Simulation summary

| crystal | system | theory | remark | shortest Hf–O bond [angstrom] | maximum bond distance r_max(Hf–O) [angstrom] | substrate–adsorbate bond distance d(Hf–F) [angstrom] |
|---|---|---|---|---|---|---|
| clean monoclinic HfO2(001) surface | surface Hf atom (bonded to 5 O, and to F of the adsorbate; 0.9 Å below the adsorbate-free surface's top heavy atom) beside intact adsorbed SF6, θ = 0.95 nm⁻² | r2SCAN+rVV10 | the surface is metastable, as it has a lower form | 1.96 | 2.26 | 2.47 |